DFT results

Within HSE06, the point defect P_B (site 2 of 3) in hexagonal Mg₂Al₃B₁₀ [P6/mmm] (2.5% P) is found to have an average DOS within approximately ±0.4 eV of the Fermi level of 0.085 states/eV per atom. Within HSE06, the point defect As_Ge in trigonal Sc₃CoIn₃Ge₂ [P31m] (1 in 6) is found to have an average DOS within approximately ±0.4 eV of the Fermi level of 0.349 states/eV per atom. The point defect W_Ga in CsCl-type CoGa (1 in 16) was studied in r2SCAN, where its average DOS within approximately ±0.4 eV of the Fermi level equals 0.445 states/eV per atom, its spin polarization around the Fermi energy equals 23.63 %, its total spin moment m_s of the cell equals 8.017 μB and its largest atomic spin magnetic moment equals 0.753 μB. The point defect Al_Ni in hexagonal ZrNi₂Sb [P6₃/mmc] (1 in 16) was studied in LDA, where its average DOS within approximately ±0.4 eV of the Fermi level equals 0.501 states/eV per atom. Within r²SCAN+SOC, the neutral point defect V_Zn in rhombohedral Sr₃Rh₂Zn [R-3c] (24-atom cell) is found to have an average DOS within approximately ±0.4 eV of the Fermi level of 0.494 states/eV per atom. The point defect Br_S (site 4 of 4) in orthorhombic Ta₂NbWS₈ [Pmm2] (1 in 32) was studied in r²SCAN+D3(BJ)+SOC, where its average DOS within approximately ±0.4 eV of the Fermi level equals 0.451 states/eV per atom. The point defect N_B in cubic Ta₂Co₆B [Fm-3m] (1 in 4) was studied in r2SCAN, where its average DOS within approximately ±0.4 eV of the Fermi level equals 0.494 states/eV per atom, its total spin moment m_s of the cell equals 0.067 μB and its largest atomic spin magnetic moment equals 0.616 μB. The neutral point defect Ge_Si (next to 3 Ge, 2 Si, 2 V and 3 W) in orthorhombic VWGeSi₃ [Amm2] (36-atom cell) was studied in vdW-DF2, where its average DOS within approximately ±0.4 eV of the Fermi level equals 0.334 states/eV per atom. The point defect Au_Ni in tetragonal FeNiAl₂ [P4/mmm] (1 in 8) was studied in HSE06, where its average DOS within approximately ±0.4 eV of the Fermi level equals 0.206 states/eV per atom. Within LDA, tetragonal Ti₃Ru₂Cu [P4/mmm] is found to have an average DOS within approximately ±0.4 eV of the Fermi level of 0.687 states/eV per atom. Within r2SCAN, monoclinic MnCoFe₄Pt₂Pd₂Ni₂ [Pm] is found to have an average DOS within approximately ±0.4 eV of the Fermi level of 0.705 states/eV per atom, a spin polarization around the Fermi energy of -56.33 % and a largest atomic spin magnetic moment of 3.673 μB. Within PBEsol, the point defect Cd_Au in hexagonal AuAg [P-6m2] (12.5% Cd) is found to have an average DOS within approximately ±0.4 eV of the Fermi level of 0.271 states/eV per atom. orthorhombic MnFe₅Al₆ [Cmmm] was studied in r2SCAN (remark: doubtful: it relaxed to a cell whose proportions differ from the given one's by over 8%), where its average DOS within approximately ±0.4 eV of the Fermi level equals 0.526 states/eV per atom, its spin polarization around the Fermi energy equals -21.72 % and its largest atomic spin magnetic moment equals 3.197 μB. Within HSE12, tetragonal La₂Ru₂GeSi [P4mm] is found to have an average DOS within approximately ±0.4 eV of the Fermi level of 0.528 states/eV per atom. The point defect Nb_Zr in hexagonal Zr₃Au₃Cu₂ [P-62m] (1 in 9) was studied in r²SCAN+SOC, where its average DOS within approximately ±0.4 eV of the Fermi level equals 0.784 states/eV per atom. Within r²SCAN+SOC, the neutral point defect Alᵢ in rhombohedral In₃AlP₄ [R-3m] (32-atom cell) is found to have an average DOS within approximately ±0.4 eV of the Fermi level of 0.271 states/eV per atom. CuAl4 [I4/mmm] was studied in PBEsol, where its average DOS within approximately ±0.4 eV of the Fermi level equals 0.346 states/eV per atom. Within HSE06, hexagonal Ti₅In [P-62m] is found to have an average DOS within approximately ±0.4 eV of the Fermi level of 0.638 states/eV per atom. Within r2SCAN, the neutral point defect As_Ni (4-fold site) in tetragonal Y₂IrNi₃As₄ [P-4m2] (30-atom cell) is found to have an average DOS within approximately ±0.4 eV of the Fermi level of 0.413 states/eV per atom. orthorhombic Ta₅Ti₃C₈ [C222] was studied in OFR2, where its average DOS within approximately ±0.4 eV of the Fermi level equals 0.303 states/eV per atom. Within SOGGA, the point defect F_O in orthorhombic La₅Sn₃O [Fmmm] (1 in 4) is found to have an average DOS within approximately ±0.4 eV of the Fermi level of 0.858 states/eV per atom. Ni substituting for Co in Zr5CoPb3 [P63/mcm] (1 in 4) was studied in r2SCAN, where its average DOS within approximately ±0.4 eV of the Fermi level equals 0.842 states/eV per atom. Within r2SCAN, SrAgCu2Sb2 [P-3m1] is found to have an average DOS within approximately ±0.4 eV of the Fermi level of 0.397 states/eV per atom. The point defect Ga_Al (12-fold site) in monoclinic Co₅Al₆ [C2/m] (1 in 18) was studied in HSE06, where its average DOS within approximately ±0.4 eV of the Fermi level equals 0.255 states/eV per atom. The point defect Cu_Ti in beta-Ti₃Au (1 in 24) was studied in HSE06, where its average DOS within approximately ±0.4 eV of the Fermi level equals 0.637 states/eV per atom. monoclinic Sn₄S₂OSe₃Te₂ [Pm] was studied in rev-vdW-DF2, where its average DOS within approximately ±0.4 eV of the Fermi level equals 0.307 states/eV per atom. Within r²SCAN+D3(BJ), P substituting for Se in TiNbSe [P4/nmm] (1 in 8) is found to have an average DOS within approximately ±0.4 eV of the Fermi level of 0.611 states/eV per atom. Within PBEsol+SOC, hexagonal Hf₂Mo₃Si [P6₃/mmc] is found to have an average DOS within approximately ±0.4 eV of the Fermi level of 0.714 states/eV per atom. Within r²SCAN+D3(BJ)-ATM, orthorhombic Zr₄InN₂ [Cmcm] is found to have an average DOS within approximately ±0.4 eV of the Fermi level of 0.366 states/eV per atom. orthorhombic Mn₂Co₂SiGe [Pmn2₁] was studied in r2SCAN (remark: doubtful: the average over energy may be far from the value at the Fermi level itself, and can even change the other way), where its average DOS within approximately ±0.4 eV of the Fermi level equals 0.305 states/eV per atom. Within HSE06, V2MoMn [Fm-3m] is found to have an average DOS within approximately ±0.4 eV of the Fermi level of 0.517 states/eV per atom. Within SCAN+rVV10, tetragonal HfTiAs [I4/mmm] is found to have an average DOS within approximately ±0.4 eV of the Fermi level of 0.505 states/eV per atom.